Simulation summary

orthorhombic LuInO$_{3}$ in Ibca by r2SCANh → volume 13.5 Å³ per atom
monoclinic LiLa$_{2}$OsO$_{6}$ in P2$_{1}$/c by DFT (r2SCAN) → calculated direct band gap 1.18 eV